First-principles data

PET-OMat-S+D3(BJ) (machine-learned potential) run on InGaSb2 (space group #156) finished: volume per atom = 32.0 Å3/atom
MACE-MPA-0 (machine-learned potential) run on RhCo2Ni2 (space group #71) finished: volume per atom = 11.8 Å3/atom
MEAM (force field) run on PtCu2 (space group P21/m), (010) surface, 5.4 Å film finished: specific surface energy = 1.77 J m-2
PBEsol run on (100) SnSiO4 surface (space group #31), 7.4 Å thin film finished: CBM depth below vacuum = 5.91 eV
PBE+D3(BJ) run on 2H-PbI2 (space group P-3m1), sheet, 2 layers finished: cleavage energy Ecl = 0.21 J m-2
MACE-MPA-0 (machine-learned potential) run on WC-type MoN (space group P-6m2), (11-20) surface, 10.0 Å film finished: specific surface energy = 2.06 J m-2
PET-OMAD-S (machine-learned potential) run on BiSbSTe2 (space group Cm) finished: enthalpy of formation = -0.21 eV atom⁻¹
PBE run on (11-20) BaSrNF surface (space group #160), 5.8 Å thin film finished: IP = 2.01 eV
mBJ run on B2NP (space group R3m), neutral P vacancy, 52-atom cell (remark: doubtful) finished: net spin magnetic moment per cell = 1 μ_B
PBEsol run on In2PSb (space group #160), substitutional Sn impurity at the In site (next to 1 P and 3 Sb), with 12.5% tin finished: length of lattice vector a = 4.412 Å, c-axis length = 21.57 Å, ⟨d⟩ from the doped site to its 4 NNs = 2.754 Å, change in average atomic volume = 1.510 %
PBE run on Ca6SiCO2 (space group #225) finished: K0 = 62 GPa
PBE run on MoAl12 (space group #204) finished: density of states within about 0.4 eV of the Fermi energy = 0.319 states/eV per atom
RPBE run on manganese monophosphide, slab cut parallel to the (001) plane, ~9 Å thick, outermost P replaced by B finished: density of states within about 0.2 eV of the Fermi energy = 0.763 states/eV per atom, spin polarisation near the Fermi level = -26.33 %, highest spin magnetic moment among all atomic sites = 2.139 μ_B
PBEsol run on Cd3S2Se (space group P3m1), As substituting for S (site 2 of 2), 1 in 8 finished: ΔE_sub = 2.21 eV
MACE-MPA-0 (machine-learned potential) run on NiZnInBi (space group #156) finished: lowest optical phonon frequency at Γ (imaginary shown as negative) = 89.05 1/cm
r2SCAN+D3(BJ) run on β-LiAl (space group Fd-3m), (110) surface, 4.5 Å film (remark: doubtful: it includes the strain energy of another functional's geometry) finished: specific surface energy = 0.89 J m-2
PBE+D3(BJ) run on TaVS5 (space group #25), 2D form, layer count 1 finished: density of states within about 0.2 eV of the Fermi energy = 0.251 states/eV per atom
LAK run on 6H-carborundum, neutral vacant C site (site 3 of 3), supercell of 48 atoms, under carbon-rich conditions (remark: doubtful: it includes the strain energy of another functional's geometry) finished: formation enthalpy = 5.05 eV
r2SCAN run on CdHg4S5 (space group Imm2), (100) surface, 4.2 Å film finished: CBM depth below vacuum = 4.19 eV
PBEsol run on B1 caesium iodide, neutral vacant I site, 32-site supercell finished: calculated largest eigenvalue gap in the neighborhood of the Fermi level = 3.322 eV, calculated HOMO-LUMO gap = 0.036 eV [measured: undoped CsI (phase not stated): band gap 6.2 eV (Tl-activated, approximate)]
HSE06@PBE run on GeSiO4 (space group I41md) finished: calculated energy gap = 4.85 eV
r2SCAN run on SrCa (space group P4/mmm), neutral Sr vacancy, 32-atom cell, Sr-rich finished: formation enthalpy = 1.22 eV
HSE06 run on carbon, 2D form (remark: doubtful) finished: work function Φ = 4.27 eV
HSE06 run on (11-20) CdHgS2 surface (space group #156), 4.2 Å thin film finished: calculated minimum direct band gap = 2.849 eV